Simulation summary

- Si2O3(OH)2·2H2O in Cc: r2SCAN ion-clamped dielectric constant (r²SCAN) 1.95
- Cs2TeBr6 in P-3m1: r2SCAN ion-clamped dielectric constant (r²SCAN) 3.98
- ordered ReSe1.5S0.5 in P-1: r2SCAN ion-clamped dielectric constant (r²SCAN) 11.82
- SnP2Se6 in R3: r2SCAN ion-clamped dielectric constant (r²SCAN) 8.24
- KLa2CuS6 in C2/c: r2SCAN ion-clamped dielectric constant (r²SCAN) 5.23
- LiTaO2 in P63/mmc: r2SCAN ion-clamped dielectric constant (r²SCAN) 7.30
- ordered CaBr0.5Cl1.5 in P42nm: r2SCAN ion-clamped dielectric constant (r²SCAN) 3.03
- MgF2·5H2O in P-1: r2SCAN ion-clamped dielectric constant (r²SCAN) 2.08
- SrHg(CO3)2 in P21/c: r2SCAN ion-clamped dielectric constant (r²SCAN) 2.87
- chalcopyrite CdSiAs2 in I-42d: r2SCAN ion-clamped dielectric constant (r²SCAN) 11.20; vs observed: electronic permittivity 11.6 (in the basal plane)
- Al3B2P4O16(PO4) in I-4: r2SCAN ion-clamped dielectric constant (r²SCAN) 2.30
- B3O4F in Pna21: r2SCAN ion-clamped dielectric constant (r²SCAN) 2.67
- BaS2O7 in P-1: r2SCAN ion-clamped dielectric constant (r²SCAN) 2.15
- Li4SiO4 in Cm: r2SCAN ion-clamped dielectric constant (r²SCAN) 2.60
- fluoborite (Mg3(BO3)F3): r2SCAN ion-clamped dielectric constant (r²SCAN) 2.27
- Pb2PtI6 in C2/m: r2SCAN ion-clamped dielectric constant (r²SCAN) 6.40